First-principles data

r2SCAN+D3(BJ) predicts that Au2SnBi in P3m1 has a density of electronic states g(E) within roughly 0.4 eV on either side of the Fermi level of 0.389 states/eV per atom.

DFT (PBEsol) gives Ca3Cu3Ga6Sn2Si in C2 (under 6 GPa pressure) a density of electronic states g(E) within roughly 0.4 eV on either side of the Fermi level of 0.219 states/eV per atom.

DFT (r2SCAN) gives Pt5Si3 in Pbam a density of electronic states g(E) within roughly 0.4 eV on either side of the Fermi level of 0.289 states/eV per atom, a Voigt–Reuss–Hill shear modulus of 34.35 GPa, a polycrystalline Young's modulus (Hill) of 97.10 GPa, a Poisson's ratio (Voigt–Reuss–Hill average) of 0.414, a speed of sound (longitudinal, polycrystalline) of 4.004 km/s and a polycrystalline shear wave velocity of 1.537 km/s.

vdW-DF3-opt2 predicts that Ti3VSiC2 in Cmcm (with the lattice vectors of HfTi3SiC2) has a density of electronic states g(E) within roughly 0.4 eV on either side of the Fermi level of 0.538 states/eV per atom.

DFT (PBEsol) gives Ni6PtGe4 in P3m1 (+4.5% shear, axes [11-20] and [0001]) a density of electronic states g(E) within roughly 0.4 eV on either side of the Fermi level of 0.579 states/eV per atom, an E(ε) − E(0) of 2.202 meV/atom and a shear stress component of 1.343 GPa.

DFT-LDA gives MnCuCo4Sn2 in P4/mmm (+0.75% biaxial strain in the (001) plane) a density of electronic states g(E) within roughly 0.4 eV on either side of the Fermi level of 1.032 states/eV per atom, a spin polarization near the Fermi level of -6.52 % and a largest atomic spin magnetic moment of 2.853 μ_B.

DFT (PBEsol) gives Y4Pt4GaSn in P4/mnc a density of electronic states g(E) within roughly 0.4 eV on either side of the Fermi level of 0.558 states/eV per atom and a relative energy E_rel (reference: P4/m ordering) of -3.036 meV/atom.

DFT (PBEsol) predicts that Sr2LaMn2O7 in I4mm (without spin polarization) has a density of electronic states g(E) within roughly 0.4 eV on either side of the Fermi level of 0.816 states/eV per atom and a ΔE vs. FM start of 919.7 meV per Mn atom.

DFT (r2SCAN) gives LaNi7O12 in Im-3 a density of electronic states g(E) within roughly 0.4 eV on either side of the Fermi level of 0.260 states/eV per atom, a spin polarization near the Fermi level of 18.85 % and a largest atomic spin magnetic moment of 0.968 μ_B.

HISS gives LaY2O4 in Cmcm ((001) plane strained biaxially by -1.5%) (remark: doubtful: the average over energy may be far from the value at the Fermi level itself, and can even change the other way) a density of electronic states g(E) within roughly 0.4 eV on either side of the Fermi level of 0.116 states/eV per atom.

DFT (PBEsol) gives Lu3GeS2 in C2/c a density of electronic states g(E) within roughly 0.4 eV on either side of the Fermi level of 0.250 states/eV per atom.

DFT (r2SCAN) predicts that Ta2NbIr3Ga3 in Amm2 (Amm2 order with 0% unlike pairs) has a density of electronic states g(E) within roughly 0.4 eV on either side of the Fermi level of 0.348 states/eV per atom.